Calculated properties

[DFT-r2SCAN] SrLaAg2P2 in P-3m1: 300 K lattice-scattering resistivity in the basal plane = 58.10 μΩ·cm, phonon-limited electrical resistivity ρ_c at 300 K = 236.8 μΩ·cm, electron-phonon coupling constant λ = 0.390, 300 K electron mean free path = 4.247 nm
[DFT-r2SCAN] SrCu2Si in P63/mmc, on the lattice of CaCu2Si: 300 K lattice-scattering resistivity in the basal plane = 9.301 μΩ·cm, phonon-limited electrical resistivity ρ_c at 300 K = 34.28 μΩ·cm, electron-phonon coupling constant λ = 0.271, 300 K electron mean free path = 13.47 nm